Within LDA, MnTe (space group F-43m) (-1.5% biaxial strain in the (111) plane) is found to have a calculated band gap of 0.00 eV. When MnTe (zincblende, F-43m) is measured, the band gap is 3.2 eV (film, metastable, MBE-grown).
Within r2SCAN, Ta$_4$AlW$_5$ (space group P4/mmm) (+2.4% biaxial strain in the (100) plane) is found to have a density of states within about 0.2 eV of the Fermi level of 0.707 states/eV per atom, an energy relative to the unstrained cell of 20.18 meV/atom and a mean in-plane stress, positive in tension of 8.085 GPa.